Compound & Symmetry & Theory & Result \\
\hline
Li$_{3}$LaY$_{2}$Te$_{6}$ & No. 12 & r²SCAN+rVV10 shifted to the HSE06 gap & static index of refraction (electronic only) 2.73; high-frequency dielectric constant ε$_{∞}$ 7.47; real refractive index (589 nm) 3.11; Δn (long-wavelength limit) 0.101; double refraction for 589 nm light 0.183; direct absorption edge (α = 1 μm⁻¹) 2.69 eV \\
SrNiZn2Ga & P4/mmm & r²SCAN & wavelength at the reflectance minimum 740 nm; minimum reflectance of the dip 42 % \\
C$_{12}$H$_{8}$Cl$_{2}$MnN$_{4}$ & No. 14 & r²SCAN+rVV10 & average Bader volume of Mn 10.9 Å^3; average Bader volume of C 10.2 Å^3; average Bader volume of N 18.3 Å^3; average Bader volume of H 5.8 Å^3; average Bader volume of Cl 29.1 Å^3 \\
InMoO$_{4}$ & No. 164 & GW (G₀W₀@r²SCAN) & calculated minimum direct band gap 5.66 eV; QP renormalization factor Z$_{VBM}$ 0.79; renormalisation factor Z at the conduction-band minimum 0.78; bandgap calculated with spin–orbit coupling (SOC) 5.49 eV; calculated direct gap E$_{g}$,dir with spin-orbit coupling included 5.65 eV \\
KTlCaBr6 & P-31c & r²SCAN+rVV10 & K 3p electron count per atom (filled states) 6.0; occupied K 3p band center relative to the valence band maximum -11.58 eV; Tl 6s electron count per atom (filled states) 1.1; occupied Tl 6s band center relative to the valence band maximum -5.23 eV; Tl 6p electron count per atom (filled states) 1.4; Br 4p electron count per atom (filled states) 5.5 \\
LaZn$_{3}$Ga & No. 107 & r²SCAN & La 5d electron count per atom (filled states) 2.6; lanthanum 5d band centre (filled states only, Fermi level at zero) -1.97 eV; La 4f electron count per atom (filled states) 0.2; lanthanum 4f band centre (filled states only, Fermi level at zero) -1.47 eV; Zn 3d electron count per atom (filled states) 9.9; zinc 3d band centre (filled states only, Fermi level at zero) -7.31 eV \\
C$_{21}$H$_{15}$FO$_{2}$S & No. 4 & r²SCAN + SOC & spin splitting ΔE$_{VB}$ 0.00 meV; conduction-electron spin splitting 0.00 meV \\
CsBiSe2 & R-3m & r²SCAN shifted to the HSE06 gap + SOC & calculated E$_{onset}$ − E$_{g}$ 0.40 eV; direct absorption edge (α = 10 μm⁻¹) 1.83 eV; α at 589 nm (direct transitions only) 17 per μm; ideal solar cell efficiency for a 0.5 μm thick absorber with direct absorption only 21.4 % \\
Ni$_{2}$Ge & No. 129 & r²SCAN & average Bader volume of Ni 11.3 Å^3; average Bader volume of Ge 13.7 Å^3 \\
ZrCo$_{4}$In & No. 216 & r²SCAN & net magnetization 0.91 T; degree of spin polarisation at the Fermi energy -43 % \\
ZnGaSn2 & P4/mmm & r²SCAN & absolute value of eQV_zz/h at the gallium nucleus 10.2 MHz; frequency of the uppermost Ga NQR line 5.11 MHz; principal EFG component V$_{zz}$ at the Sn site -2.96 ×10²¹ V/m²; η$_{Q}$(Sn) 0.18 \\
Ni$_{2}$SnP & No. 62 & r²SCAN & ρλ along the worst axis 25.2 ×10⁻¹⁶ Ω m² \\
RbNa$_{2}$PSe$_{4}$ & No. 114 & r²SCAN+rVV10 & ΔE$_{f}$ -0.96 eV atom⁻¹ \\
HfRuPtZn & No. 216 & r²SCAN & shear modulus of elasticity 88.0 GPa; modulus of elasticity in tension 231 GPa; Poisson's ratio 0.31; density 14.5 g cm⁻³; modulus of hydrostatic compression 207 GPa; universal elastic anisotropy index 0.29 \\
Zr$_{5}$Pb$_{3}$Sb & No. 193 & r²SCAN & shortest Zr–Sb bond length 2.90 Å; shortest Zr–Pb bond length 2.98 Å; minimum Zr–Zr interatomic distance 3.03 Å \\
ScNi$_{3}$Si$_{2}$ & No. 191 & r²SCAN & shortest Ni–Si bond length 2.31 Å; shortest Sc–Si bond length 2.86 Å \\
Ta$_{3}$VRu$_{4}$ & No. 47 & r²SCAN & DOS at the Fermi level (SOC included) 0.66 per eV per atom; cohesive energy with SOC 6.81 eV atom⁻¹ \\
Tl$_{2}$MnSiS$_{4}$ & No. 15 & r²SCAN+rVV10 & shortest Si–S bond length 2.13 Å; shortest Mn–S bond length 2.41 Å; shortest Tl–S bond length 3.14 Å \\
Y$_{5}$In$_{2}$As & No. 140 & r²SCAN & ratio of absorption cross-section to particle volume for a small sphere suspended in water at wavelengths of 400 to 700 nm 19 μm²/μm³; ratio of absorption cross-section to particle volume for a small sphere suspended in water at wavelengths of 700 to 1350 nm 4.8 μm²/μm³ \\
Ti$_{5}$Si$_{3}$ & No. 193 & r²SCAN & real part of the dielectric function at 633 nm -0.46; imaginary part of the dielectric function at 633 nm 25 \\
Er$_{5}$Ge$_{3}$C & No. 193 & r²SCAN & wavelength at the reflectance minimum 650 nm; minimum reflectance of the dip 40 % \\
RbAuUSe$_{3}$ & No. 63 & r²SCAN+rVV10 & density 7.48 g cm⁻³ \\
Ni$_{2}$PdTe$_{3}$ & No. 11 & r²SCAN+rVV10 & plasma frequency 3.16 eV; v$_{F}$,rms 3.58 ×10⁵ m/s; figure of merit ρ$_{0λ}$ 18.8 ×10⁻¹⁶ Ω m²; lowest plasma frequency ω$_{p}$ 2.52 eV; largest principal plasma frequency 3.90 eV; ρλ product along the best axis 12.7 ×10⁻¹⁶ Ω m² \\
Ti$_{3}$Ta$_{2}$Co$_{2}$ & No. 12 & r²SCAN & titanium 3d density of states at the Fermi energy per eV per titanium atom 0.56; tantalum 5d density of states at the Fermi energy per eV per tantalum atom 0.55; cobalt 3d density of states at the Fermi energy per eV per cobalt atom 0.35 \\